Calculated properties

NaCdSb (P4/nmm) by optB86b-vdW -> computed ε(lowest unoccupied) − ε(highest occupied) 0.092 eV
ZnSb2Te (R3m), neutral Zn-on-Te antisite, 28-atom cell by r2SCAN+D3(BJ) -> computed ε(lowest unoccupied) − ε(highest occupied) 0.000 eV
InSn5Ge6Si4 (P1), close pair by DFT-r2SCAN -> computed ε(lowest unoccupied) − ε(highest occupied) 0.000 eV
Mo3VS6Se2 (P-6m2), Ta substituting for Mo (site 2 of 2), 1 in 9 by DFT-HSE06 (remark: doubtful: the moment doesn't fit the electron count, so bands are partly filled on this k-mesh) -> computed ε(lowest unoccupied) − ε(highest occupied) 0.000 eV, total spin magnetic moment of the cell 3.111 Bohr magnetons, maximum site-projected spin moment 1.190 Bohr magnetons
InAl5As6 (R3), V_As^× center (site 3 of 4), 24-atom cell by DFT-HSE06 -> computed ε(lowest unoccupied) − ε(highest occupied) 0.000 eV, maximum site-projected spin moment 0.081 Bohr magnetons
Ga5As3Sb2 (Cm), V_Sb^× center, 30-atom cell by DFT-r2SCAN (remark: doubtful: the moment doesn't fit the electron count, so bands are partly filled on this k-mesh) -> computed ε(lowest unoccupied) − ε(highest occupied) 0.000 eV
Sr5Se4Te (I4/m), Sb_Se center, 1 in 16 by DD-r2SCANH -> computed ε(lowest unoccupied) − ε(highest occupied) 1.598 eV, total spin magnetic moment of the cell 1 Bohr magnetons, maximum site-projected spin moment 0.539 Bohr magnetons
copper molybdate-III (P-1), Hf_Cu center, 1 in 4 by LC-ωPBE (remark: not the ground state) -> computed ε(lowest unoccupied) − ε(highest occupied) 4.508 eV, total spin magnetic moment of the cell 1 Bohr magnetons, maximum site-projected spin moment 0.807 Bohr magnetons
Sr2HgPBi (P2_1/m), V_Bi^× center, 30-atom cell by AM05 -> computed ε(lowest unoccupied) − ε(highest occupied) 0.000 eV
Ba8AgAs5 (I-4), Ge_As center (site 1 of 2), 5% Ge by B1WC -> computed ε(lowest unoccupied) − ε(highest occupied) 0.883 eV, total spin magnetic moment of the cell 1 Bohr magnetons
CdHg2Te3 (Pm), Au_Cd center (site 1 of 2), 1 in 4 by DFT-HSE06 -> computed ε(lowest unoccupied) − ε(highest occupied) 0.000 eV
InGaPSb (I2_12_12_1), In_P^× center, 32-atom cell by DFT-HSE06 -> computed ε(lowest unoccupied) − ε(highest occupied) 0.000 eV
Ga8N5P3 (P3m1), C_N center (site 1 of 5), 1 in 15 by DFT-HSE06 -> computed ε(lowest unoccupied) − ε(highest occupied) 0.000 eV
ScCo (Pm-3m), Al substituting for Co, 1 in 16 by r2SCAN+rVV10 -> computed ε(lowest unoccupied) − ε(highest occupied) 0.000 eV
In5GaAs5Sb (Cm) by DFT-r2SCAN -> computed ε(lowest unoccupied) − ε(highest occupied) 0.120 eV
HgSnAs2 (I-42d), As_Hg^× center, 32-atom cell by DFT-r2SCAN -> computed ε(lowest unoccupied) − ε(highest occupied) 0.000 eV
InGaAl6N8 (P3m1), Si_Al center (site 5 of 6), 16.7% Si by DFT-r2SCAN -> computed ε(lowest unoccupied) − ε(highest occupied) 0.000 eV
AsTe2 (C2/m), Br_Te center (3-fold site), 1 in 24 by rSCAN -> computed ε(lowest unoccupied) − ε(highest occupied) 0.000 eV
SrTa4O11 (P6_322), Mg_Ta center (site 2 of 2), 1 in 8 by sX-LDA -> computed ε(lowest unoccupied) − ε(highest occupied) 0.853 eV, total spin magnetic moment of the cell 3 Bohr magnetons, maximum site-projected spin moment 0.826 Bohr magnetons
Al2SnWO8 (Cm), neutral Al vacancy (site 2 of 2), 36-atom cell by DFT-PBEsol -> computed ε(lowest unoccupied) − ε(highest occupied) 0.000 eV
Ga4NPAs2 (Amm2), Si_As center, 1 in 8 by DFT-HSE06 -> computed ε(lowest unoccupied) − ε(highest occupied) 0.000 eV
chalcopyrite cadmium silicon arsenide, Bi_Cd center, 12.5% Bi by DFT-r2SCAN -> computed ε(lowest unoccupied) − ε(highest occupied) 0.000 eV
silver indium selenide (R-3m), vanadium on the silver site, 1 in 7 by DFT-r2SCAN (remark: doubtful: the moment doesn't fit the electron count, so bands are partly filled on this k-mesh) -> computed ε(lowest unoccupied) − ε(highest occupied) 0.000 eV
Hg3SSe2 (Cc), Zn_Hg center (site 3 of 3), 1 in 18 by DFT-PBEsol -> computed ε(lowest unoccupied) − ε(highest occupied) 0.000 eV
AgNCO (P21/m), As substituting for Ag, 1 in 8 by DFT-HSE06 -> computed ε(lowest unoccupied) − ε(highest occupied) 1.520 eV, total spin magnetic moment of the cell 2 Bohr magnetons, maximum site-projected spin moment 0.645 Bohr magnetons
Hf2Pt2S3Se5 (P3m1), Zr substituting for Hf (site 2 of 2), 1 in 8 by rVV10 -> computed ε(lowest unoccupied) − ε(highest occupied) 0.070 eV
cubic titanium disulfide, Ir_Ti center, 1 in 16 by rVV10 -> computed ε(lowest unoccupied) − ε(highest occupied) 0.000 eV
InGaAlSb3 (Pm), Sn_Sb center (next to 2 Al, 1 Ga and 1 In), 1 in 12 by DFT-PBEsol -> computed ε(lowest unoccupied) − ε(highest occupied) 0.000 eV
HfZrSn2Se8 (P-3m1), I_Se center (site 2 of 4), 1 in 24 by vdW-DF2 -> computed ε(lowest unoccupied) − ε(highest occupied) 0.000 eV
Gd2Ge2O7 (C2/m), neutral Ge vacancy, 33-atom cell by DFT-HSE06 -> computed ε(lowest unoccupied) − ε(highest occupied) 2.727 eV, total spin magnetic moment of the cell 46 Bohr magnetons, maximum site-projected spin moment 6.919 Bohr magnetons
Ga4VO8 (C2/m) by GW (G0W0 from r2SCAN) -> computed ε(lowest unoccupied) − ε(highest occupied) 2.384 eV
InAlAsSb (R3m), Zn_Al center, 1 in 7 by DFT-PBEsol -> computed ε(lowest unoccupied) − ε(highest occupied) 0.000 eV